DFT results

crystal  symmetry  system  theory  remark  enthalpy of formation [eV per atom]  observed
O6 Sn1 Sr1 Ti1 Zr1  F-43m  -  DFT (PBEsol)  -  -2.8  -
4H-stannic sulfide  P6₃mc  -  DFT-LDA  -  -0.5  SnS2 (P-3m1): formation enthalpy -40 kcal/mol, or -0.578 eV/atom (298 K)
Ag1 Au1 Cu2 In2  P-6m2  -  DFT (PBEsol)  -  0.1  -
Co1 Cu1 In1  P3m1  -  optB88-vdW  -  0.5  -
Al1 Ga1 O3  R3  -  r2SCAN meta-GGA  -  -2.6  -
Fe1 Na1 Nb1 O4  P4₃22  -  PBE+U  -  -2.4  -
Br4 Fe1 K1  P4/mmm  -  r2SCAN meta-GGA  -  -1.1  -
CoPtGeSi  Pmn21  -  DFT-LDA  -  -0.6  -
tetragonal diplatinum silicide  -  -  DFT (PBE)  -  -0.7  formation enthalpy -213 kJ/mol, or -0.737 eV/atom (298 K)
CuSO4  Pnma  -  DFT (PBEsol)  -  -1.2  formation enthalpy -184.7 kcal/mol, or -1.335 eV/atom (291 K)
Nb2 Se5  I4/mmm  -  DFT (PBEsol)  -  -0.2  -
Cu3 Ge1 Se4  -  nanosheet  DFT-LDA  -  0.2  -
Mo3 Nb1 Se8  Pmm2  -  LAK  doubtful: it includes the strain energy of another functional's geometry  -0.7  -
γ-trigermanium tetranitride  Fd-3m  -  DFT (PBEsol)  -  -0.1  Ge3N4 (phase not stated): formation enthalpy -68.2 kJ/mol, or -0.101 eV/atom (298 K)
Lu1 O6 Pb2 V1  P4/mmm  -  r2SCAN meta-GGA  -  -2.2  -
Ni1 Pd1 Sn2  Pmn2₁  -  PET-OMat-S (machine-learned potential)  -  -0.3  -